Computed values

Calculations on the reaction Mo(NtBu)2(NMe2)* + H2 → MoH(NtBu)2* + HNMe2 on amorphous SiO2 with 4.1 OH per nm², carrying the product of O-H* + Mo(NtBu)2(NMe2)2 → O-Mo(NtBu)2(NMe2)* + HNMe2 (1.45 nm² cell, gas at 10 Pa) with transition-state theory on optB88-vdW//r²SCAN+rVV10 (remark: not checked against measurements; one patch of a glass that a learned potential made; the slab has a lower form) yield a log10 of the net rate per site in s⁻¹ at 150 °C, for this reaction in the absence of competing ones of -12.1, a log10 of the net rate per site in s⁻¹ at 250 °C, for this reaction in the absence of competing ones of -9.3, a log10 of the net rate per site in s⁻¹ at 350 °C, for this reaction in the absence of competing ones of -7.4 and a log10 of the net rate per site in s⁻¹ at 450 °C, for this reaction in the absence of competing ones of -6.0.

With transition-state theory on HSE06-D3(BJ)//r²SCAN+rVV10, we obtain for the reaction N-H* + Ru(PhEt)(Et-chd) → N-Ru(Et-chd)(PhEt·H)* (Ru(PhEt)(Et-chd) = (1-ethyl-1,4-cyclohexadiene)(ethylbenzene)ruthenium) at a full inhibitor layer of acetylacetone (enol) (bound by Hacac + NH2* → C5H7O2* + NH3; 3.4 per nm²), less one molecule per cell, on NH₂/NH-terminated amorphous Si₃N₄ (4.3 NH₂/nm², 4.3 NH/nm²) (at a gas pressure of 10 Pa, in a 1.16 nm² simulation cell) (remark: not checked against measurements; a higher saddle may lie on the way; its edge-sharing tetrahedra may be unusually reactive; one patch of a glass that a learned potential made; the product can fall back, so it assumes a further step that takes 1 s; the slab has a lower form; with estimated vibrations) a log10 of the net rate per site in s⁻¹ at 150 °C, for this reaction in the absence of competing ones of -40.8, a log10 of the net rate per site in s⁻¹ at 250 °C, for this reaction in the absence of competing ones of -36.0 and a log10 of the net rate per site in s⁻¹ at 350 °C, for this reaction in the absence of competing ones of -32.7.